Simulation summary

A (1 1 0) slab of rocksalt InAs (16.0 Å thin film) was studied in vdW-DF-cx (remark: doubtful: it includes the strain energy of another functional's geometry), where its surface energy equals 0.8 J/m2. Experiment gives InAs (F-43m) a surface energy of 0.43 J/m² (single crystal, (110) face, indentation).
Ir_La⁰ in LaIrSbO in P4/nmm, #129 (32-site supercell) was studied in r2SCAN, where its mean outward shift of the defect site's first shell of neighbours equals 0.012 Å and its largest shift of a host atom equals 0.066 Å.
Within MS-PBEl, C_O in ceria (CeO₂) (1 in every 32 substituted) is found to have a net spin moment of the cell of 2 μB and a largest spin moment on one atom of 0.769 μB.
Within HSE06, CrSe2 in P-3m1 is found to have a magnetic moment of 0.8 μB/atom.
Within MS2, Mo₂Mn₃Fe in R-3m, #166 is found to have a magnetic moment of 0.4 μB/atom.
Neutral antisite vanadium on the Cr sublattice in V₆CrGe in Pm-3, #200 (32-site supercell) was studied in r2SCAN, where its mean outward shift of the defect site's first shell of neighbours equals 0.021 Å and its largest shift of a host atom equals 0.021 Å.
Within HSEsol+SOC, the (100) surface of MgHfZn in P4/nmm (8.0 Å film) is found to have a computed band gap of 0.0 eV.
ScCoNiGa in F-43m, #216 was studied in PBEsol, where its density of states within about 0.4 eV of the Fermi level equals 0.637 states/eV per atom, its spin polarisation near the Fermi level equals 3.60 % and its largest spin moment on one atom equals 0.551 μB.